DFT results

We ran r²SCAN on orthorhombic FeBa2N3 (Cmce, No. 64) and found that its mass per unit volume is 5.77 g cm⁻³, its energy relative to the most stable decomposition products is 29 meV/atom, its cohesive energy is 4.48 eV atom⁻¹ and its density of states at the Fermi energy is 0.10 per eV per atom.
When cubic Rh2ZnSe4 (Fd-3m, No. 227) is calculated with r²SCAN, the mass per unit volume is 6.83 g cm⁻³, the energy relative to the most stable decomposition products is 5 meV/atom and the cohesive energy is 3.81 eV atom⁻¹.
We ran r2SCAN+rVV10 on cubic In2ScLiCl6 (Fm-3m, No. 225) and found that its mass per unit volume is 3.36 g cm⁻³, its energy relative to the most stable decomposition products is 5 meV/atom and its cohesive energy is 3.74 eV atom⁻¹.
When triclinic H5As3O10 (triarsenic acid) (P1, No. 1) is calculated with r²SCAN, the mass per unit volume is 2.90 g cm⁻³, the energy relative to the most stable decomposition products is 27 meV/atom and the cohesive energy is 3.84 eV atom⁻¹.
When trigonal EuB2O3F2 (P321, No. 150) is calculated with r²SCAN, the mass per unit volume is 5.55 g cm⁻³, the energy relative to the most stable decomposition products is 67 meV/atom and the cohesive energy is 6.17 eV atom⁻¹.
We ran optB86b-vdW on AlO(OH) (Pmn21) and found that its mass per unit volume is 3.48 g cm⁻³ and its energy relative to the most stable decomposition products is 21 meV/atom. Experiment gives AlO(OH) (Pmn21) a density of 3.533 g/cm³ (δ).
When monoclinic Pt2NiB (C2/m, No. 12) is calculated with r²SCAN, the mass per unit volume is 15.61 g cm⁻³, the energy relative to the most stable decomposition products is 57 meV/atom, the cohesive energy is 5.74 eV atom⁻¹ and the density of states at the Fermi energy is 0.48 per eV per atom.
When trigonal AlLiCs2F6 (P-3m1, No. 164) is calculated with PBE, the mass per unit volume is 3.88 g cm⁻³, the energy relative to the most stable decomposition products is -11 meV/atom and the cohesive energy is 4.52 eV atom⁻¹.
When tetragonal VKN2 (I-42d, No. 122) is calculated with PBE, the mass per unit volume is 2.99 g cm⁻³, the energy relative to the most stable decomposition products is -133 meV/atom and the cohesive energy is 4.96 eV atom⁻¹.
When hexagonal V2Zr3Si3C (P6_3/mcm, No. 193) is calculated with r²SCAN, the mass per unit volume is 5.84 g cm⁻³.
When cubic LuKRb2F6 (Fm-3m, No. 225) is calculated with r²SCAN, the mass per unit volume is 4.20 g cm⁻³, the energy relative to the most stable decomposition products is 25 meV/atom and the cohesive energy is 4.73 eV atom⁻¹.
When tetragonal FeNiRb2O4 (I-4, No. 82) is calculated with PBE, the mass per unit volume is 4.29 g cm⁻³, the energy relative to the most stable decomposition products is 41 meV/atom and the cohesive energy is 4.24 eV atom⁻¹.